First-principles data

crystal & space group & case & functional & remark & result \\
\hline
rhombohedral germanium telluride & - & nitrogen interstitial & DD-RSH-CAM & a lower state may be missing; a further charge may be stable; this method missed its lab check & highest stable charge state 0.00 e \\
cubic SrTiO3 & Pm-3m & N on O's site & DD-RSH-CAM & a further charge may be stable; this method missed its lab check & highest stable charge state 3 e; minimum stable charge state -1 e \\
Nb_Mo defect in freestanding single-layer 2H-MoS2 at +4% biaxial strain & - & - & dielectric-dependent range-separated hybrid r²SCAN & a charge is only barely stable & most positive stable charge state 1 e; lowest stable charge state -1 e \\
zinc-blende GaSb & F-43m & Cl on Sb's site & HSE06 & a further charge may be stable & highest stable charge state 2 e \\
zinc-blende InP & F-43m & interstitial Ni & HSE06 & a lower state may be missing; this method missed its lab check & highest stable charge state 1 e; minimum stable charge state 0.00 e \\
rhombohedral YOF & R-3m & S on F's site & DD-RSH-CAM & a further charge may be stable; this method missed its lab check & highest stable charge state 5 e; minimum stable charge state -1 e \\
tetragonal zirconia (ZrO2) & P42/nmc & carbon interstitial & HSE06 & a further charge may be stable; a lower state may be missing; this method missed its lab check & highest stable charge state 4 e; minimum stable charge state 0.00 e \\
h-BN & P63/mmc & Sb on B's site & HSE06 & - & highest stable charge state 2 e; minimum stable charge state -2 e \\
α-TeO2 & P41212 & interstitial H & DD-RSH-CAM & not checked against measurements & highest stable charge state 1 e; minimum stable charge state -1 e \\
rhombohedral indium gallium zinc oxide (ZnInGaO4) & R3m & gallium-site iridium & r²SCAN with HSE06 band edges & a charge may not be stable; the carriers may be the host's own & highest stable charge state 3 e \\
CuAu-ordered GaAlAs2 & P-4m2 & Be on Ga's site, an ordered alloy & DD-RSH-CAM & this method missed its lab check & highest stable charge state 0.00 e; minimum stable charge state -1 e \\
tungstenite (tungsten disulfide) & P63/mmc & sulfur-site phosphorus & HSE06 & not checked against measurements & highest stable charge state 0.00 e; minimum stable charge state -1 e \\
ferroelectric LiTaO3 & R3c & interstitial Ti & HSE06 & a lower state may be missing; the guest may have taken a host atom's site; a further charge may be stable; this method missed its lab check & highest stable charge state 4 e; minimum stable charge state 0.00 e \\
wurtzite BeO & P63mc & Ga on Be's site & DD-RSH-CAM & a further charge may be stable; this method missed its lab check & highest stable charge state 1 e; minimum stable charge state -5 e \\
B-tantalum pentoxide & C2/c & tantalum-site titanium & r²SCAN with HSE06 band edges & a further charge may be stable; this method missed its lab check & highest stable charge state -1 e; minimum stable charge state -2 e \\
YAG (Y3Al5O12) & Ia-3d & Ge on Al's site, on the 24d site with 4 O neighbours at a mean 1.77 Å & DD-RSH-CAM & this method missed its lab check & highest stable charge state 1 e; minimum stable charge state -1 e \\
greenockite (cadmium sulfide) & - & oxygen interstitial & HSE06 & a lower state may be missing; this method missed its lab check & highest stable charge state 1 e; minimum stable charge state 0.00 e \\
orthorhombic disilicon dinitride oxide (Si2ON2) & Cmc21 & molybdenum interstitial & DD-RSH-CAM & a lower state may be missing; a further charge may be stable; this method missed its lab check & highest stable charge state 3 e \\
α-GeSe & Pnma & B on Ge's site & HSE06 & not checked against measurements & highest stable charge state 1 e; minimum stable charge state -1 e \\
tetragonal hafnium oxide (HfO2) & P42/nmc & carbon interstitial & DD-RSH-CAM & a lower state may be missing; a further charge may be stable; this method missed its lab check & highest stable charge state 4 e; minimum stable charge state 0.00 e \\
3C-SiC & F-43m & interstitial Ag & HSE06 & a lower state may be missing; a charge may not be stable; a further charge may be stable; this method missed its lab check & highest stable charge state 1 e \\
cubic diamond (carbon) & - & palladium interstitial & HSE06 & a lower state may be missing; a further charge may be stable; this method missed its lab check & highest stable charge state 2 e; minimum stable charge state -2 e \\
rhombohedral barium titanate & R3m & titanium-site arsenic & r²SCAN with HSE06 band edges & this method missed its lab check & highest stable charge state 1 e; minimum stable charge state -1 e \\
tetragonal ordered Ge0.25Si0.75 & P-4m2 & germanium-site zinc, ordered phase of the alloy & r²SCAN with HSE06 band edges & a further charge may be stable; this method missed its lab check & highest stable charge state 0.00 e; minimum stable charge state -2 e \\